TiFe3Bi3BaO12 in R3 / HSE / max. abs. magnetic moment per Fe atom (within atomic spheres): 4.01 μ_B / max. abs. magnetic moment per O atom (within atomic spheres): 0.12 μ_B